First-principles data

Cu8Ru3 (C2/m, #12), cobalt at the ruthenium position (Co(Ru)) (next to 11 Cu and 1 Ru), 1 out of 9 / MACE-MPA-0 (machine-learned potential) / energy of substitution -0.35 eV
In2NP (Cm, #8), oxygen at the phosphorus position (O(P)) (site 3 of 3), 1 out of 9 / DFT-r2SCAN / energy of substitution -1.94 eV